Calculated properties

| Crystal | System | Method | Remark | Result |
|---|---|---|---|---|
| antimonene on HgI2 | - | r²SCAN+rVV10 with HSE06 band edges | this method failed a lab check: barrier for holes | hole barrier from the lower sheet into the upper -1.461 eV |
| CuZn(110) on Ti-ended Ti2AlC(0001) (211 MAX structure) | - | r²SCAN+rVV10 | - | work of separation 4.01 J/m²; work of adhesion (at most twice the metal's surface energy) 3.23 J/m²; contact angle 0 degrees; spacing 2.22 Å |
| InSe(0001) [P-6m2]/BaTiO3(100) [P4mm] heterostructure | - | r²SCAN+rVV10 with HSE06 band edges | - | valence offset (film less substrate) 1.59 eV; conduction offset (film less substrate) -0.59 eV |
| F-43m AlSb(110) on I-42d CuInTe2(110) | - | r²SCAN+rVV10 | - | valence offset (film less substrate) -0.23 eV |
| β-Ga2O3/β-Al1.25In0.5Ga0.25O3 heterostructure, pseudomorphic on β-Ga2O3(−201) | - | a dielectric-dependent hybrid+SOC | this method failed a lab check: barrier for holes | hole barrier from the first layer into the second -0.088 eV |
| platinum contact on GaAs, Pt(001)/GaAs(001), with magnesium on the gallium site at the interface | 1.56×10¹⁴ per cm² | DFT-HSE06 | an idealized interface; the same calculation in r2SCAN failed its lab check on Si and Ge | electron barrier 1.27 eV; hole barrier 0.08 eV |
| LaPt2 on AlGaAs2(110) | - | r²SCAN with HSE06 band edges | this method failed its lab check | electron barrier 0.88 eV; hole barrier 0.86 eV |
| GaAs0.875P0.125/Al0.9375Ga0.0625As on GaAs(001) | - | HSE06+SOC | - | electron barrier from the first layer into the second 0.053 eV; hole barrier from the first layer into the second 0.514 eV; calculated first layer's gap 1.401 eV; calculated second layer's gap 1.968 eV |